DFT results

At the r2SCAN on HSE06 geometries level, the ($\mathrm{Hf_{Al}}$–$\mathrm{Mg_{Al}}$) defect complex in wurtzite AlN (P6$_3$mc) (charge -1, spin 1/2, about Cs symmetry, nucleus: N with 4 Al at 1.87 to 1.91 Å, 3.66 Å from the atom with the most spin, mean of 2 alike) (remark: in a test radical the isotropic part was over 25% off the all-electron value) shows an isotropic ¹⁴N hyperfine coupling a of 16.7 MHz and an axial ¹⁴N hyperfine coupling b (A∥ = a + 2b) of 1.08 MHz.

According to RPBE on rescaled r2SCAN geometries, I at a vacancy trap on the N sublattice of TaN (P-62m) (I coordinated by 5 Ta and 6 N, vacancy formation energy included, I referenced to I2 gas and removed N to elemental N) (remark: not checked against measurements; the small cell strains the trapped impurity, raising its energy) has a solution energy (without zero-point energy) of 12.02 eV and a solution energy (with zero-point energy from r2SCAN) of 12.06 eV.

According to rev-vdW-DF2, AlI$_3$* on Al/Ni-terminated NiAl(110) bearing 3.0 pre-adsorbed N,N′-dimethylacetamidinate (Me-amd) ligands per nm² (1.64 nm² cell, Me-amd: N,N'-dimethylacetamidinate) (remark: this method missed its lab check on clean surfaces; a pose with a barely broken bond is lower; an adsorbed state may be short-lived; it may split as it lands) has an adsorption energy (negative if bound) of -0.55 eV.

At the DFT-PBEsol level, $\mathrm{Re_{C}}$ in 4H-SiC (P6$_3$mc) (off-center Re_C at the k site of the 4H polytype, +1 charge state with 2 unpaired electrons) (remark: from a small supercell, whose images affect the defect strongly) shows a distance from Re to Si (the 4th nearest Si among the neighbors of Re and of its starting site) of 2.62 Å and a stretching force constant between Re and Si (the 4th nearest Si among the neighbors of Re and of its starting site) of 2.0 eV/Å².

According to DFT (r2SCAN), the ($\mathrm{N_{O}}$–$\mathrm{W_{Hf}}$) defect complex in HfZrO$_4$ (Pc) (ordered alloy, lowest-energy configuration for each charge state) (remark: the supercell may bias an open shell's anisotropy; not checked against measurements) has a lowest principal value of the elastic dipole (positive if it expands the crystal) (charge -1, Fermi level at the valence band top) of -2.9 eV, a middle principal value of the elastic dipole (positive if it expands the crystal) (charge -1, Fermi level at the valence band top) of 2.1 eV and a highest principal value of the elastic dipole (positive if it expands the crystal) (charge -1, Fermi level at the valence band top) of 2.7 eV.

According to HSE06-D3(BJ)//r2SCAN+rVV10, the ligand transfer F* + NbCl5 → Cl* + NbFCl4, which hands Cl to a top Al atom (originally bonded to 5 F) on five-coordinate site of α-AlF$_3$(01-12) (surface unit cell of 1.92 nm²) (remark: not checked against measurements) has an adsorption energy before reaction (negative if bound) of -1.68 eV.

According to hybrid DFT (HSE06), interstitial S diffusion in BN (F-43m) (path: the lowest for long-range travel, charge +2) (remark: a change of spin could lower the barrier; a rival form or path lies close; not checked against measurements) has a lowest principal value of the saddle's elastic dipole less the ground state's orientation average (positive if it expands the crystal) of -16.6 eV, a middle principal value of the saddle's elastic dipole less the ground state's orientation average (positive if it expands the crystal) of 3.5 eV and a highest principal value of the saddle's elastic dipole less the ground state's orientation average (positive if it expands the crystal) of 6.8 eV.

According to r2SCAN+rVV10, the band of the bend of OH bonded to Ga and In (the higher in wavenumber of 2 such; one mode per cell) at the reacting site after the step O-Si(SiCl3)Cl2* + H2O → O-Si(SiCl3)Cl(OH)* + HCl (earlier: Si2Cl6 binds at O-H and loses Cl as HCl; SiCl3 = trichlorosilyl) on InGaZnO$_4$ (amorphous, surface OH: 6.9 nm⁻²) (1.2 nm² supercell) (remark: such values missed their lab check in r2SCAN+rVV10; one small patch, and a learned potential made the glass; the product may have lower forms) has a harmonic wavenumber of 960 cm-1 and a harmonic wavenumber with D in place of H of 724 cm-1.